Computed values

At the AM05 level, the (100) surface of YZrAs (P4/nmm) (10.2 Å film) shows a near-Fermi-level density of states (DOS, window half-width ≈ 0.2 eV) of 1.064 states/eV per atom.